Computed values

PET-MAD-S 1.6 (machine-learned potential) predicts that tetragonal W2Rh2CuAl3 [#99] has an elastic constant C44 of 104.5 GPa and a Poisson's ratio (Hill average) of 0.321. HSE06 predicts that orthorhombic TaNb2Mo3 [#65] has a volume of 16.5 Å³ per atom. WC predicts that monoclinic Ca6Al2N [#12] (remark: doubtful: it includes the strain energy of another functional's geometry) has a formation energy of -0.49 eV per atom. HSE06 predicts that tetragonal LaRu2Si2N [#139] has a volume of 15.8 Å³ per atom. PET-OMAD-S (machine-learned potential) gives Zr4CN3 [Pmmm] a shear modulus (Hill average) of 141.0 GPa, a Young's modulus (Hill average) of 351.8 GPa, a Poisson's ratio (Hill average) of 0.247, a longitudinal speed of sound in a polycrystal of 7.619 km/s, a transverse speed of sound in a polycrystal of 4.415 km/s and an elastic Debye temperature of 636.9 K. r²SCAN gives monoclinic Ba2ZnO2I2 [#12] a lattice constant a of 12.20 Å, a lattice constant b of 4.400 Å, a β of the conventional cell of 123.0 ° and a mean distance from the Ba site to its 3 nearest neighbours of 2.632 Å. r2SCAN+SOC predicts that monoclinic PdAlTe4 [#12] ((001) biaxial strain, ε = -0.8%) has a density of states within about 0.2 eV of the Fermi level of 0.406 states/eV per atom. PBEsol predicts that rhombohedral RbYSeTe [#160] has a hole mass (harmonic mean over directions) of 0.359 m_e, a shear modulus (Hill average) of 20.74 GPa, a Young's modulus (Hill average) of 51.76 GPa, an elastic constant C11 of 64.27 GPa and an elastic constant C12 of 17.88 GPa.